First-principles data

r²SCAN+rVV10 predicts that rhombohedral CaSn4Te5 in R-3m, No. 166 has an average volume per atom of 32.2 Å3/atom.